Simulation summary

Within ωB97M(2)//PBE0-D3(BJ), the gas-phase reaction RhCp(CO)2 → Rh(CO)2 + Cp (remark: not checked against measurements; far from the other functionals) is found to have a ΔH$_{r}$(T = 298 K) of 412.8 kJ/mol.